Calculated properties

We ran r²SCAN on V2AlSb3 in P-4m2 and found that its states at Fermi level with spin-orbit coupling is 0.22 per eV per atom. When Ag4 Au2 Ba3 in C2/m is calculated with r²SCAN, the colour CIELAB (L*) is 79, the colour CIELAB (a*) is 0.00, the colour CIELAB (b*) is 6 and the colour CIELAB (C*) is 6. We ran r²SCAN on Mg1 Ru1 Y4 Zn2 in R3̄m and found that its absorption of a small sphere in water (400 to 700 nm) is 17 μm²/μm³ and its absorption of a small sphere in water (700 to 1350 nm) is 7.6 μm²/μm³. We ran r²SCAN on Be12 Pd1 in I4/mmm and found that its bulk modulus is 130 GPa. We ran r²SCAN on Al2 Cu1 La1 Pt1 in P4/nmm and found that its plasma frequency is 4.54 eV, its rms Fermi velocity is 4.53 ×10⁵ m/s, its resistivity times mean free path is 11.7 ×10⁻¹⁶ Ω m², its lowest plasma frequency is 3.21 eV, its highest plasma frequency is 5.07 eV and its resistivity times mean free path along best axis is 9.20 ×10⁻¹⁶ Ω m². We ran r²SCAN on Mg4NiPd2 in R-3m and found that its interband ε2 (0.5 eV) is 102, its interband ε2 (0.75 eV) is 36, its interband ε2 (1 eV) is 29, its interband ε2 (1.25 eV) is 22, its interband ε2 (1.5 eV) is 19 and its interband ε2 (2 eV) is 13. We ran r²SCAN on Al2 Ni4 Sc3 in C2/m and found that its interband ε2 (0.5 eV) is 82, its interband ε2 (0.75 eV) is 38, its interband ε2 (1 eV) is 27, its interband ε2 (1.25 eV) is 21, its interband ε2 (1.5 eV) is 19 and its interband ε2 (2 eV) is 18. When Ge1 Mn2 W1 in Pmmm is calculated with r²SCAN, the largest spin moment within a sphere is 2.96 μB. When Cl6 Rb2 Sn1 Zn1 in P1 is calculated with r2SCAN+rVV10, the hole mass (at 10° from the normal to the ab plane) is 0.72 m_e, the hole mass (at 16° from [1−10]) is 3.0 m_e and the hole mass (at 15° from [110]) is 6.5 m_e. When Ga1 Mn2 O7 Sr2 Y1 in Ima2 is calculated with HSE06, the sizes of the largest moments within atomic spheres (Mn) is 4.02 μB. When Au2 Ga3 Ti3 in Immm is calculated with r²SCAN, the interband ε2 (3 eV) is 17 and the interband ε2 (5 eV) is 13. When BaRhIn3 in Pnma is calculated with r²SCAN, the resistivity times mean free path along worst axis is 29.3 ×10⁻¹⁶ Ω m². We ran r²SCAN on Am1 Ba2 Ca1 O6 in P2₁/c and found that its other spins edge below the valence band top is 0.76 eV and its other spins edge above the conduction band bottom is 1.47 eV. When Cr1 Ni2 Zn1 in P4/mmm is calculated with r²SCAN, the interband ε2 (0.5 eV) is 39, the interband ε2 (0.75 eV) is 41, the interband ε2 (1 eV) is 42, the interband ε2 (1.25 eV) is 48, the interband ε2 (1.5 eV) is 51 and the interband ε2 (2 eV) is 34. We ran r2SCAN + SOC on RbCdSb in P63/mmc and found that its valence spin splitting is 0.00 meV, its valence spin splitting coefficient α is 0.00 eV Å, its conduction spin splitting is 0.00 meV and its conduction spin splitting coefficient α is 0.00 eV Å. When Al1 Ir1 Sr1 in Pbcm is calculated with r²SCAN, the volume is 22.2 Å³/atom. When Zr5AuIn4 in P4/mmm is calculated with r²SCAN, the mean interband ε2 from 800 to 2500 nm is 33. When Ga1 H4 Li1 in Cmcm is calculated with r²SCAN, the volume is 11.2 Å³/atom. When AuZn3Ga in P21 is calculated with r²SCAN, the reflectance (450 nm) is 77 %, the reflectance (550 nm) is 75 %, the reflectance (633 nm) is 74 % and the reflectance (650 nm) is 74 %. We ran r²SCAN on Al2 Nb6 Ni1 in P6̄2m and found that its electrons per atom (filled shells, Nb 4d) is 4.3, its band centre from the Fermi level (filled shells, Nb 4d) is -1.90 eV, its electrons per atom (filled shells, Ni 3d) is 8.6, its band centre from the Fermi level (filled shells, Ni 3d) is -3.04 eV, its electrons per atom (filled shells, Al 3p) is 2.2 and its band centre from the Fermi level (filled shells, Al 3p) is -2.35 eV. We ran r2SCAN+rVV10 on Cs3 Pm1 Te6 Tm2 in C2/m and found that its mean electron mass is 0.46 m_e. When BaYAgSeS2 in Cmcm is calculated with r2SCAN+rVV10, the hole mass (along a) is 0.52 m_e, the hole mass (along c) is 0.85 m_e and the hole mass (along b) is 2.2 m_e. When Al1 Nb2 Pt1 in P4/mmm is calculated with r²SCAN, the plasma frequency is 5.93 eV, the rms Fermi velocity is 5.78 ×10⁵ m/s, the resistivity times mean free path is 8.75 ×10⁻¹⁶ Ω m², the lowest plasma frequency is 5.03 eV, the highest plasma frequency is 6.33 eV and the resistivity times mean free path along best axis is 7.60 ×10⁻¹⁶ Ω m². We ran r²SCAN on Ca1 Pb3 in Pm3̄m and found that its states at the Fermi level per eV per atom of its element (Ca 3d) is 0.19, its states at the Fermi level per eV per atom of its element (Pb 6s) is 0.022 and its states at the Fermi level per eV per atom of its element (Pb 6p) is 0.25.